Calculated properties

Calculations on triclinic CuAgZnSiSTe<sub>3</sub> (P1) ((001)-plane biaxial strain: -0.8%) with r²SCAN (remark: without LO-TO splitting) yield a highest phonon wavenumber at q = 0 (without LO–TO splitting) of 428 cm⁻¹.
With MACE-MPA-0 (machine-learned potential), we obtain for tetragonal TiNi<sub>5</sub>Al<sub>4</sub> (P4/mmm) (remark: without LO-TO splitting) a highest phonon wavenumber at q = 0 (without LO–TO splitting) of 331 cm⁻¹.
Calculations on rhombohedral Mg<sub>2</sub>Mn<sub>2</sub>S<sub>3</sub>Se (R3m) with PET-OMat-S (machine-learned potential) (remark: not the ground state; without LO-TO splitting) yield a highest phonon wavenumber at q = 0 (without LO–TO splitting) of 360 cm⁻¹.
With GGA-PBEsol, we obtain for trigonal KNaCu<sub>2</sub>Se<sub>2</sub> (P-3m1) ((0001)-plane biaxial strain: -3%, cell clamped out of plane) (remark: without LO-TO splitting) a highest phonon wavenumber at q = 0 (without LO–TO splitting) of 258 cm⁻¹.
With GGA-PBEsol, we obtain for tetragonal Cd<sub>4</sub>SnSe<sub>5</sub> (I4/mmm) (remark: without LO-TO splitting) a highest phonon wavenumber at q = 0 (without LO–TO splitting) of 164 cm⁻¹.
With GGA-PBEsol, we obtain for hexagonal SrPdAg<sub>4</sub> (P-6m2) ((10-10)-plane biaxial strain: -3%, cell clamped out of plane) (remark: without LO-TO splitting) a highest phonon wavenumber at q = 0 (without LO–TO splitting) of 245 cm⁻¹.
Calculations on tetragonal Y<sub>2</sub>Sc<sub>2</sub>Si<sub>2</sub>N (I4/mmm) with PET-OMat-S (machine-learned potential) (remark: without LO-TO splitting) yield a highest phonon wavenumber at q = 0 (without LO–TO splitting) of 524 cm⁻¹.
Calculations on tetragonal WPtRh (P4/nmm) (using the WPtCu cell parameters) with GGA-PBEsol (remark: without LO-TO splitting) yield a highest phonon wavenumber at q = 0 (without LO–TO splitting) of 274 cm⁻¹.
With GGA-PBEsol, we obtain for monoclinic AgGaSeTe (Cc) (under 1.5 GPa pressure) (remark: without LO-TO splitting) a highest phonon wavenumber at q = 0 (without LO–TO splitting) of 238 cm⁻¹.
Calculations on monoclinic CuNbO<sub>3</sub> (C2/m) ((001)-plane biaxial strain: +1%) with HSE (remark: without LO-TO splitting) yield a highest phonon wavenumber at q = 0 (without LO–TO splitting) of 929 cm⁻¹.
Calculations on cubic Sr<sub>2</sub>TiGeO<sub>6</sub> (Fm-3m) with DFT-LDA (remark: without LO-TO splitting) yield a highest phonon wavenumber at q = 0 (without LO–TO splitting) of 853 cm⁻¹.
With r²SCAN, we obtain for CdZn5S4Se2 (P3m1) (at 1 GPa) (remark: without LO-TO splitting) a highest phonon wavenumber at q = 0 (without LO–TO splitting) of 347 cm⁻¹.
Calculations on SrPdAl3 (I4mm) (+2.25% shear strain between [001] and [110]) with PET-OMat-S (machine-learned potential) (remark: without LO-TO splitting) yield a highest phonon wavenumber at q = 0 (without LO–TO splitting) of 290 cm⁻¹.
Calculations on monoclinic BeMn<sub>4</sub>Se<sub>2</sub>Te<sub>3</sub> (Cm) with GGA-PBEsol (remark: not the ground state; without LO-TO splitting) yield a highest phonon wavenumber at q = 0 (without LO–TO splitting) of 463 cm⁻¹.
Calculations on orthorhombic Ga<sub>3</sub>BP<sub>3</sub>Bi (Amm2) with GGA-PBEsol (remark: without LO-TO splitting) yield a highest phonon wavenumber at q = 0 (without LO–TO splitting) of 636 cm⁻¹.
Calculations on rhombohedral NaFe<sub>2</sub>IO<sub>6</sub> (R3) with HSE (remark: without LO-TO splitting) yield a highest phonon wavenumber at q = 0 (without LO–TO splitting) of 725 cm⁻¹.
Calculations on orthorhombic CaLaRhPt (Amm2) with HSE (remark: without LO-TO splitting) yield a highest phonon wavenumber at q = 0 (without LO–TO splitting) of 186 cm⁻¹.
Calculations on tetragonal Ga<sub>5</sub>AsSb<sub>4</sub> (I-4m2) with PET-MAD-S 1.6 (machine-learned potential) (remark: without LO-TO splitting) yield a highest phonon wavenumber at q = 0 (without LO–TO splitting) of 248 cm⁻¹.
With DFT-LDA, we obtain for orthorhombic LiAuS (Cmcm) (remark: without LO-TO splitting) a highest phonon wavenumber at q = 0 (without LO–TO splitting) of 406 cm⁻¹.
Calculations on Sc3SeS (P2/m) with r²SCAN (remark: without LO-TO splitting) yield a highest phonon wavenumber at q = 0 (without LO–TO splitting) of 316 cm⁻¹.
With r²SCAN, we obtain for rhombohedral CoNiSn<sub>4</sub> (R-3m) (remark: without LO-TO splitting) a highest phonon wavenumber at q = 0 (without LO–TO splitting) of 203 cm⁻¹.
With r²SCAN, we obtain for orthorhombic TiGeO<sub>4</sub> (Cmmm) (using the HfGeO<sub>4</sub> cell parameters) (remark: without LO-TO splitting) a highest phonon wavenumber at q = 0 (without LO–TO splitting) of 718 cm⁻¹.
With r²SCAN, we obtain for trigonal Ca<sub>2</sub>YS<sub>3</sub> (P-3m1) (-3% strain applied along the [0001] axis) (remark: without LO-TO splitting) a highest phonon wavenumber at q = 0 (without LO–TO splitting) of 312 cm⁻¹.
With HSE, we obtain for tetragonal Fe<sub>2</sub>CoGe (P4/mmm) (remark: doubtful; without LO-TO splitting) a highest phonon wavenumber at q = 0 (without LO–TO splitting) of 276 cm⁻¹.